Calculated properties

| Crystal | Space group | System | Functional | Result |
|---|---|---|---|---|
| IrRu5NbTa | Pmm2 | - | PBE | E_f -0.26 eV atom⁻¹ |
| Ge7Si3 | R3m | +4.5% uniaxial strain along [0001], other dimensions held | Tersoff (force field) | ΔE vs. the undeformed cell 22.34 meV per atom; uniaxial stress (+ tensile, − compressive) 7.003 GPa |